Simulation summary

Formula	Case	Functional	Remark	est. post-escape outward K.E. of ZrF<sub>2</sub>O (recoil energy 12.88 eV) [eV]	est. post-escape outward K.E. of ZrF<sub>2</sub>O (recoil energy 16.85 eV) [eV]	est. post-escape outward K.E. of ZrF<sub>2</sub>O (recoil energy 28.08 eV) [eV]
fluorinated monoclinic ZrO2(001), with 7.5 bridging F per nm²	recoil ejection of ZrF from the surface, kick along the outward normal to the group ZrF as a whole with ligands that it shared with its neighbours, which has 4 Zr-O, 1 Zr-F and 1 F-Zr bonds to the surface and whose Zr lies 1.14 Å below the highest atom, 1.07 nm² cell at 0 K	r²SCAN molecular dynamics	not checked against measurements	0.74	4.39	13.22